aluminium nitride [P63mc, No. 186], ordered alloy with scandium at a site fraction x = 1/4 on the aluminum sublattice, wurtzite phase, neutral Al3ScN4 cell with P3m1 symmetry, Sc ordered in complete (0001) layers, under uniaxial tensile stress along [0001]
functional: r2SCAN meta-GGA
distance between the Sc-N neighbours that the load stretches most (at 0% tensile strain): 2.157 Å
distance between the Sc-N neighbours that the load stretches most (at 1% tensile strain): 2.167 Å
distance between the Sc-N neighbours that the load stretches most (at 2.5% tensile strain): 2.185 Å
distance between the Sc-N neighbours that the load stretches most (at 5% tensile strain): 2.223 Å
distance between the Sc-N neighbours that the load stretches most (at 7.5% tensile strain): 2.271 Å
distance between the Sc-N neighbours that the load stretches most (at 10% tensile strain): 2.335 Å